According to r2SCAN+rVV10+SOC, GaAu<sub>2</sub>Zr(110) (Fm-3m) (4.6 Å film) has an electronic density of states near the Fermi level (within about 0.2 eV) of 0.734 states/eV per atom.

According to PBEsol, MgTiIrPt (I-4m2) has a cell volume per atom of 14.8 Å³ per atom.

According to PBEsol, SnGaPt<sub>4</sub> (P4/mmm) has an electronic density of states near the Fermi level (within about 0.4 eV) of 0.351 states/eV per atom.

At the MS-B86bl level, a neutral carbon interstitial (C<sub>i</sub>) in Ni<sub>3</sub>CuSr<sub>2</sub>Sb<sub>4</sub> (P-4m2) (30-atom cell) shows an electronic density of states near the Fermi level (within about 0.4 eV) of 0.442 states/eV per atom.

According to EAM (force field), CuNi<sub>2</sub>Co(100) (I4/mmm) (3.5 Å film) has a specific surface energy of 1.86 J m⁻².

At the TASK level, In<sub>5</sub>Hf<sub>2</sub> (P4/mbm) shows an electronic density of states near the Fermi level (within about 0.4 eV) of 0.433 states/eV per atom.

According to r2SCAN, a neutral missing lithium atom (v<sub>Li</sub>) (site 2 of 2) in BiLi<sub>2</sub>NaBr<sub>6</sub> (R3) (40-atom cell) has a calculated largest energy gap near the Fermi level of 3.731 eV and a calculated occupied-unoccupied gap of 0.000 eV.

According to MS-B86bl, B2 RuAl (Pm-3m) has an electronic density of states near the Fermi level (within about 0.4 eV) of 0.753 states/eV per atom.

At the r2SCAN level, a neutral vanadium-on-manganese antisite defect in InMnV<sub>6</sub> (Pm-3) (32-atom cell, from the pure elements) shows a formation energy E<sub>f</sub> of -0.07 eV.

At the rVV10 level, triclinic ordered ReSe0.5Te1.5 (P-1) (remark: without LO-TO splitting) shows a maximum zone-center phonon frequency (no LO-TO splitting) of 272 cm^-1.

According to PBEsol, Pd<sub>4</sub>V<sub>3</sub>Ta (I4mm) has an electronic density of states near the Fermi level (within about 0.4 eV) of 0.938 states/eV per atom and a formation energy referenced to the P4/nmm phases of TaPd and VPd of 20.55 meV atom⁻¹.

At the HSE06 level, AlIn<sub>4</sub>N<sub>3</sub>P<sub>2</sub>(11-20) (R3m) (3.7 Å film) shows a calculated electronic band gap of 2.42 eV.

At the BEEF-vdW level, B19 PtV shows an electronic density of states near the Fermi level (within about 0.2 eV) of 1.038 states/eV per atom and a mean Fermi speed of 3.107 10⁵ m/s.

According to LDA, a neutral Sc-on-Ga antisite (site 1 of 3) in Sc4Ga3Ge (Pmm2) (32-atom cell, from the pure elements) (remark: doubtful: it includes the strain energy of another functional's geometry) has a formation energy E<sub>f</sub> of 2.06 eV.

According to r2SCAN, InCs<sub>2</sub>Br<sub>3</sub>Cl<sub>2</sub> (Cm) has a Voigt–Reuss–Hill shear modulus of 4.13 GPa, an E<sub>VRH</sub> of 10.89 GPa, a formation energy referenced to the I4mm phases of Cs<sub>2</sub>InCl<sub>5</sub> and Cs<sub>2</sub>InBr<sub>5</sub> of 2.504 meV atom⁻¹, a ν (Hill average) of 0.319, a longitudinal wave speed c<sub>L</sub> in a polycrystal of 2.074 km s⁻¹ and a transverse sound velocity v<sub>t</sub> of the polycrystalline aggregate of 1.069 km s⁻¹.

At the HSE06 level, ZnPt<sub>2</sub>Rh (R-3m) shows a magnetization M of 0.38 Bohr magnetons per atom.

At the HSE06 level, yttrium substituting for barium (Y<sub>Ba</sub>) in BaO (P4<sub>2</sub>/mnm) (1 in 16) (remark: doubtful) shows a total spin moment m<sub>s</sub> of the cell of 0.250 μ_B and a highest spin moment of any atom of 0.005 μ_B.

According to PBEsol+DMFT, copper substituting for iron (Cu<sub>Fe</sub>) (site 3 of 3) in Fe<sub>3</sub>MnB<sub>4</sub> (Pmm2) (1 in 12) has a largest screened d-shell local moment in the paramagnetic phase of 0.889 μ_B and a max. instantaneous d moment of 2.065 μ_B.

According to MS1, titanium substituting for scandium (Ti<sub>Sc</sub>) (4-fold site) in Sc<sub>4</sub>MgCaO<sub>8</sub> (R3m) (1 in 16) has a total spin moment m<sub>s</sub> of the cell of 1 μ_B and a highest spin moment of any atom of 0.838 μ_B.

At the HSE06 level, PdRh<sub>2</sub>(100) (I4/mmm) (4.0 Å film) shows a calculated electronic band gap of 0.00 eV.

At the r2SCAN+SOC level, a neutral gallium-on-hafnium antisite defect (Ga<sub>Hf</sub>) in Ga<sub>4</sub>Co<sub>2</sub>Hf<sub>3</sub> (P3) (27-atom cell, from the pure elements) (remark: doubtful: it includes the strain energy of another functional's geometry) shows a formation energy E<sub>f</sub> of 1.95 eV.

According to HISS+SOC, Zn<sub>3</sub>SSe<sub>2</sub> (I-4m2) has a calculated lowest direct band-gap energy E<sub>dir</sub> of 2.893 eV.

According to r2SCAN+D3(BJ), Pt<sub>4</sub>La<sub>4</sub>Sr(100) (I4/m) (19.1 Å film) has a work function of 2.92 eV.

At the MACE-MPA-0 (machine-learned potential) level, NiFe<sub>4</sub> (R-3m) shows an elastic tensor component C<sub>11</sub> of 197.5 GPa, an elastic tensor component C<sub>12</sub> of 80.02 GPa, an elastic tensor component C<sub>13</sub> of 56.06 GPa, an elastic tensor component C<sub>33</sub> of 250.1 GPa and an elastic tensor component C<sub>44</sub> of 25.93 GPa.